Calculated properties

Calculations on diffusion of the Si self-interstitial along the (211) twin boundary in C11b MoSi2 with RPBE (remark: not checked against measurements) yield an E_seg relative to the same defect in bulk MoSi2 (negative = bound) of -3.78 eV.

With DFT (PBEsol), we obtain for diffusion of the Si self-interstitial along the coincidence interface of tetragonal MoSi2(110) with Ti(0001) (heterointerface cell of 4:9 surface cells at 0.1°, Ti lattice strained to fit by 2.8% and 2.5%) (remark: the same calculation in r2SCAN missed its lab check; an idealized interface; metastable, as the host can rebuild around the defect; the defect probably lies lower away from the interface) an E_seg relative to the same defect in bulk MoSi2 (negative = bound) of -5.21 eV.

With RPBE, we obtain for diffusion of the Mo vacancy along the coincidence interface of tetragonal MoSi2(110) with N-terminated wurtzite AlN(000-1) (commensurate 4:9 interface supercell, rotated 0.1°, AlN strained -2.8%/-3.1%) (remark: the same calculation in r2SCAN missed its lab check; an idealized interface) an E_seg relative to the same defect in bulk MoSi2 (negative = bound) of -2.31 eV.

Calculations on diffusion of the Mo vacancy along the coincidence interface of tetragonal MoSi2(110) with Ta-terminated WC-type TaN(0001) (commensurate 4:9 interface supercell, rotated 0.1°, TaN strained 2.8%/2.5%) with RPBE (remark: the same calculation in r2SCAN missed its lab check; an idealized interface) yield an E_seg relative to the same defect in bulk MoSi2 (negative = bound) of -2.14 eV.

Calculations on diffusion of the Si vacancy along the coincidence interface of tetragonal MoSi2(110) with bcc Ta(110) (heterointerface cell of 3:7 surface cells at 24.7°, Ta lattice strained to fit by 1.4% and -3.1%) with r2SCAN meta-GGA (remark: this method missed its lab check; an idealized interface) yield an E_seg relative to the same defect in bulk MoSi2 (negative = bound) of -0.71 eV.

With DFT (PBEsol), we obtain for diffusion of the Mo self-interstitial along the coincidence interface of tetragonal MoSi2(110) with TiN(001) (commensurate 6:12 interface supercell, rotated 1.7°, TiN strained 2.7%/-3.8%) (remark: the same calculation in r2SCAN missed its lab check; an idealized interface; the defect's lowest form includes an antisite, and might come apart) an E_seg relative to the same defect in bulk MoSi2 (negative = bound) of -6.79 eV.